Simulation summary

r2SCAN+rVV10 predicts that BCl3 on GaN(10-10) with each top-layer Ga capped by one F and each top-layer N by one H (molecularly adsorbed at 1.01 per nm²) (remark: at best metastable, as a reacted form is lower in r2SCAN+rVV10) has a distortion energy of the surface on adsorption of 0.01 eV, a molecular deformation energy on adsorption of 0.02 eV, an interaction energy (E_int) of the distorted fragments, adsorbate and surface of -0.56 eV, a change in nonlocal dispersion energy on adsorption of -0.30 eV, a ΔZPE of adsorption of 0.01 eV and a highest harmonic vibrational frequency of the adsorbate of 969 cm^-1.
r2SCAN+rVV10 predicts that CO adsorbed on fluorinated wurtzite ZnO(0001), with 5.6 bridging F per nm² (molecularly adsorbed at 0.92 per nm²) (remark: the slab has an unscreened polarization field) has a distortion energy of the surface on adsorption of 0.21 eV, a molecular deformation energy on adsorption of 0.00 eV, an interaction energy (E_int) of the distorted fragments, adsorbate and surface of -0.73 eV, a change in nonlocal dispersion energy on adsorption of -0.12 eV, a ΔZPE of adsorption of 0.06 eV and a highest harmonic vibrational frequency of the adsorbate of 2234 cm^-1.
r2SCAN+rVV10 predicts that RuCp2 adsorbed on bare α-Al2O3(1-102) (coverage 0.82 per nm², intact) has a distortion energy of the surface on adsorption of 0.05 eV, a molecular deformation energy on adsorption of 0.04 eV, an interaction energy (E_int) of the distorted fragments, adsorbate and surface of -0.88 eV and a change in nonlocal dispersion energy on adsorption of -0.49 eV.
r2SCAN+rVV10 predicts that MoCl5 adsorbed on Cl-terminated Si(111), with one Cl on each top Si atom (molecularly adsorbed at 0.87 per nm²) (remark: the gap nearly closes, so it's sensitive to the cell and method) has a distortion energy of the surface on adsorption of 0.00 eV, a molecular deformation energy on adsorption of 0.00 eV, an interaction energy (E_int) of the distorted fragments, adsorbate and surface of -0.37 eV, a change in nonlocal dispersion energy on adsorption of -0.28 eV, a ΔZPE of adsorption of 0.01 eV and a highest harmonic vibrational frequency of the adsorbate of 445 cm^-1.
r2SCAN+rVV10 predicts that C2H6 on non-crystalline HfO2 with 6.7 F per nm² (molecularly adsorbed at 0.84 per nm²) (remark: one small patch, and a learned potential made the glass; the surface is metastable, as it has a lower form) has a distortion energy of the surface on adsorption of 0.03 eV, a molecular deformation energy on adsorption of 0.02 eV, an interaction energy (E_int) of the distorted fragments, adsorbate and surface of -0.53 eV and a change in nonlocal dispersion energy on adsorption of -0.25 eV.
r2SCAN+rVV10 gives N(SiH3)3 on a clean Ni(111) surface (molecularly adsorbed at 1.20 per nm²) (remark: at best metastable, as a reacted form is lower in r2SCAN+rVV10) a distortion energy of the surface on adsorption of 0.23 eV, a molecular deformation energy on adsorption of 4.35 eV, an interaction energy (E_int) of the distorted fragments, adsorbate and surface of -9.04 eV and a change in nonlocal dispersion energy on adsorption of -0.83 eV.